Simulation summary

[r2SCAN+rVV10] Si0.5Ge0.5(100)-(2×1), with one H on each dimer atom, after replacing 0.8 H per nm² by Cl, 1.23 nm² cell (remark: one random arrangement of the alloy; this method missed its lab check on level shifts): E_VBM − E_vac of the slab = -5.23 eV, E_LUMO − E_vac of the slab = -3.78 eV
[r2SCAN meta-GGA] 4H-SiC, O at an interstitial site next to O at an interstitial site (Oᵢ–Oᵢ), 4H polytype, charge 0, Cs symmetry, atom: the defect's O with the longer distance to its nearest C, with 1 C and 2 Si as neighbours: on-site force constant along the stiffest axis (all other atoms fixed) = 51.1 eV/Å², middle eigenvalue of the on-site force-constant matrix with all other atoms held fixed = 19.8 eV/Å², on-site force constant along the softest direction (all other atoms fixed) = 5.10 eV/Å²
[HSE06 on r2SCAN+rVV10 geometries] zinc blende ZnO with Be on 16.7% of the cation sites, stress-free, one quasi-random Zn40Be8O48 cell (remark: this method missed its lab check): theoretical band gap E_g (counting any defect levels) = 2.98 eV
[HSE06 hybrid DFT] 2H-AlN, Au dopant on an Al site (AuAl), in the q = -2 charge state (remark: from a small supercell, whose images affect the defect strongly): minimum gold–nitrogen separation r_min = 2.20 Å, radial force constant of the shortest Au–N pair = 5.1 eV/Å², Au–N distance (2nd to 4th nearest N atoms) = 2.25 Å, k_stretch(Au–N) for the 2nd–4th closest N atoms to Au = 4.7 eV/Å²
[HSE06-D3(BJ)//r2SCAN+rVV10] methylated a-SiO₂ representing SiOCH, with surface densities of 2.8 nm⁻² for Si-CH₃ and 1.4 nm⁻² for OH, bis(ethylcyclopentadienyl)ruthenium adsorbed on a full inhibitor layer of HCOOH (bound by HCOOH + OH* → CHO2* + H2O; 1.4 per nm²), A = 1.45 nm² per cell (remark: not checked against measurements; one patch of a glass that a learned potential made; the slab may have a lower form): molecular adsorption energy (negative if bound) = -0.78 eV
[HSE06 ΔSCF on r2SCAN geometries] amorphous indium gallium zinc oxide with an atomic ratio of In:Ga:Zn = 10:1:1, O atom (neighbours In at 2.11 Å (which has 4 O), In at 2.19 Å (6 O), In at 2.20 Å (5 O); 3.16 Å from the defect) at an O vacancy holding one H (charge -1; as H on metal; the missing O was bonded to 3 In; nearest metals In at 2.1 Å, In at 2.2 Å, In at 2.4 Å, Ga at 2.9 Å and In at 3.5 Å) (remark: not checked against measurements; a learned potential made the glass; it may ionize in a larger cell; metals trap two of the electrons, and in HSE06 such forms are almost never as stable as charge +1; includes a lasting rearrangement of the glass; without the cell's charged background, about 0.2 eV higher per unit of positive charge): O 1s binding energy relative to the average for oxygen in the defect-free film = -0.51 eV
[rev-vdW-DF2//r2SCAN+rVV10] hydroxylated monoclinic ZrO2(-111), with 4.5 bridging OH per nm², reaction Hf(OtBu)4 → Hf(OtBu)3* + OtBu* (Hf(OtBu)4 = tetrakis(tert-butoxo)hafnium), 1.33 nm² cell (remark: not checked against measurements): reaction energy from the separated reactants to the adsorbed products = -1.37 eV
[PBEsol ΔSCF on r2SCAN+rVV10 geometries] bare cubic TaN(100), distorted, O atom (bonded to H and C, and to Ta of the surface) of intact adsorbed MeOH, coverage 0.65 per nm² (remark: its lab check passed, but had no case like this; the thin slab distorts; the surface is metastable, as it has a lower form; the slab is probably too thin, so it may be 0.4 eV off): binding energy E_b of the oxygen 1s level with respect to the Fermi energy after calibration to one experimental line = 534.50 eV
[RPBE//rev-vdW-DF2] reaction Ir(EtCp)(chd)(g) + 9/4 (CH3)3CNH2(g) → Ir(s) + 79/8 C2H4(g) + 9/4 HCN(g), chd: 1,3-cyclohexadiene (remark: this method missed its lab check, putting depositions too far uphill): ΔE_el for the reaction = 7.80 eV, Δ_rG at 200 °C, p_i = 1 bar for every gas = -0.28 eV, Δ_rG at 300 °C, p_i = 1 bar for every gas = -1.77 eV, Δ_rG at 400 °C, p_i = 1 bar for every gas = -3.24 eV
[harmonic transition-state theory on rev-vdW-DF2] surface reaction SiH₄_ads + Cl_ads → SiH₃_ads + HCl_ads on Si-terminated C54-TiSi₂(111) (remark: this method missed its lab check on barriers; a pose with a barely broken bond is lower): log10 of the forward rate constant in site⁻¹ s⁻¹ at 200 °C and unit coverages = 2.1, log10 of the forward rate constant in site⁻¹ s⁻¹ at 300 °C and unit coverages = 3.6, log10 of the forward rate constant in site⁻¹ s⁻¹ at 400 °C and unit coverages = 4.6
[r2SCAN meta-GGA] Li₄Sr₃Sb₄ [Immm, No. 71], structure optimized with r2SCAN, axes chosen so that c > b > a (remark: without dispersion, so weakly bound layers or chains may lie too far apart; its Fermi surface is small, so slight doping could change this greatly): Sharvin conductance per unit area through the (001) plane = 0.0143 ×10¹⁵ S/m², Sharvin conductance per unit area through the (100) plane = 0.0352 ×10¹⁵ S/m², Sharvin conductance per unit area through the (010) plane = 0.0644 ×10¹⁵ S/m², Sharvin conductance per unit area through the (110) plane = 0.0472 ×10¹⁵ S/m², Sharvin conductance per unit area through the (101) plane = 0.0341 ×10¹⁵ S/m², Sharvin conductance per unit area through the (011) plane = 0.0585 ×10¹⁵ S/m²
[HSE06 on r2SCAN geometries] amorphous indium gallium zinc oxide with an atomic ratio of In:Ga:Zn = 1:1:4, O atom (bonded to 2 In, 1 Ga and 1 Zn at 1.91 to 2.30 Å), defect-free quenched configuration #4 (remark: such values missed their lab check; a learned potential made the glass; the sign means little, as η is near 1): ¹⁷O C_Q = 2.81 MHz